First-principles data

* MgYNd2O5Cl [P21/c]: r²SCAN+rVV10 mean surface energy of the equilibrium morphology 0.68 J/m^2, dominant facet family's share of the equilibrium crystal shape (ECS) area 63 %, particle flatness (Wulff model) 3.36, elongation of the equilibrium crystal shape 1.04, equilibrium crystal shape (ECS) sphericity Ψ 0.71, formation energy of a 5-nanometer particle -3.371 eV per atom
* gallium ferrite [R-3]: r²SCAN+U+rVV10 mean surface energy of the equilibrium morphology 1.66 J/m^2, dominant facet family's share of the equilibrium crystal shape (ECS) area 29 %, particle flatness (Wulff model) 1.11, elongation of the equilibrium crystal shape 1, equilibrium crystal shape (ECS) sphericity Ψ 0.95, formation energy of a 5-nanometer particle -1.786 eV per atom
* W3SbSe5 [Cm]: r²SCAN+rVV10 mean surface energy of the equilibrium morphology 0.53 J/m^2, dominant facet family's share of the equilibrium crystal shape (ECS) area 55 %, particle flatness (Wulff model) 3.35, elongation of the equilibrium crystal shape 1.13, equilibrium crystal shape (ECS) sphericity Ψ 0.71, formation energy of a 5-nanometer particle -0.255 eV per atom
* Ce6SiO12 [R-3]: PBEsol mean surface energy of the equilibrium morphology 0.61 J/m^2, dominant facet family's share of the equilibrium crystal shape (ECS) area 71 %, particle flatness (Wulff model) 1, formation energy of a 5-nanometer particle -3.202 eV per atom
* Ta14CsSi14N35 [P-6]: r2SCAN mean surface energy of the equilibrium morphology 0.33 J/m^2, dominant facet family's share of the equilibrium crystal shape (ECS) area 90 %, particle flatness (Wulff model) 16.71, elongation of the equilibrium crystal shape 1, equilibrium crystal shape (ECS) sphericity Ψ 0.33
* potassium niobate [P-1]: r2SCAN mean surface energy of the equilibrium morphology 0.41 J/m^2, dominant facet family's share of the equilibrium crystal shape (ECS) area 25 %, particle flatness (Wulff model) 1.11, elongation of the equilibrium crystal shape 1.85, equilibrium crystal shape (ECS) sphericity Ψ 0.86, formation energy of a 5-nanometer particle -2.680 eV per atom
* BeCN2 [P-3c1]: r2SCAN mean surface energy of the equilibrium morphology 0.51 J/m^2, particle flatness (Wulff model) 1, elongation of the equilibrium crystal shape 4.39, equilibrium crystal shape (ECS) sphericity Ψ 0.74, formation energy of a 5-nanometer particle -0.517 eV per atom
* Pt3Co [Pm-3m]: r2SCAN mean surface energy of the equilibrium morphology 1.84 J/m^2, particle flatness (Wulff model) 1, elongation of the equilibrium crystal shape 1, equilibrium crystal shape (ECS) sphericity Ψ 0.92, formation energy of a 5-nanometer particle 0.083 eV per atom
* barium aluminosilicate [P4222]: PBEsol mean surface energy of the equilibrium morphology 0.43 J/m^2, dominant facet family's share of the equilibrium crystal shape (ECS) area 81 %, particle flatness (Wulff model) 1
* PtSiS [P213]: PBEsol mean surface energy of the equilibrium morphology 1.46 J/m^2, particle flatness (Wulff model) 1, elongation of the equilibrium crystal shape 1, formation energy of a 5-nanometer particle -0.598 eV per atom
* KRh8Sb5 [P4/mmm]: r2SCAN mean surface energy of the equilibrium morphology 0.70 J/m^2, dominant facet family's share of the equilibrium crystal shape (ECS) area 62 %, particle flatness (Wulff model) 3.18, elongation of the equilibrium crystal shape 1, equilibrium crystal shape (ECS) sphericity Ψ 0.74, formation energy of a 5-nanometer particle -0.277 eV per atom
* Ni8Tb3KAs8 [P4/mmm]: r2SCAN mean surface energy of the equilibrium morphology 0.70 J/m^2, dominant facet family's share of the equilibrium crystal shape (ECS) area 45 %, particle flatness (Wulff model) 2.4, elongation of the equilibrium crystal shape 1, equilibrium crystal shape (ECS) sphericity Ψ 0.82, formation energy of a 5-nanometer particle -0.627 eV per atom
* SnNbTiB3 [P-6m2]: r2SCAN mean surface energy of the equilibrium morphology 0.59 J/m^2, dominant facet family's share of the equilibrium crystal shape (ECS) area 81 %, particle flatness (Wulff model) 7.62, elongation of the equilibrium crystal shape 1, equilibrium crystal shape (ECS) sphericity Ψ 0.51, formation energy of a 5-nanometer particle -0.621 eV per atom
* Pd3LaO4 [Pm-3n]: r2SCAN mean surface energy of the equilibrium morphology 1.15 J/m^2, dominant facet family's share of the equilibrium crystal shape (ECS) area 100 %, particle flatness (Wulff model) 1, elongation of the equilibrium crystal shape 1, equilibrium crystal shape (ECS) sphericity Ψ 0.95, formation energy of a 5-nanometer particle -1.422 eV per atom
* silicon [P42/ncm]: r2SCAN mean surface energy of the equilibrium morphology 1.39 J/m^2, dominant facet family's share of the equilibrium crystal shape (ECS) area 39 %, particle flatness (Wulff model) 1.03, elongation of the equilibrium crystal shape 1, equilibrium crystal shape (ECS) sphericity Ψ 0.97, formation energy of a 5-nanometer particle 0.281 eV per atom [measured: Si (Fd-3m): surface energy 1.24 J/m² (single crystal, solid-vapour)]
* indium gallium zinc oxide [P2/m]: r2SCAN mean surface energy of the equilibrium morphology 0.76 J/m^2, dominant facet family's share of the equilibrium crystal shape (ECS) area 52 %, particle flatness (Wulff model) 1.99, elongation of the equilibrium crystal shape 1.04, equilibrium crystal shape (ECS) sphericity Ψ 0.78, formation energy of a 5-nanometer particle -1.804 eV per atom